DFT results

| compound | symmetry | system | method | result |
|---|---|---|---|---|
| RbCu2F7 | P4/nbm | - | r²SCAN | average volume per atom 14 A^3/atom |
| MgCoH3 | Pnma | transition: Néel | r²SCAN linear response | paramagnetic Curie temperature θp from linear-response theory -1364 K; linear-response magnon bandwidth W 554 meV; spin-wave velocity (linear response) 156.1 km/s |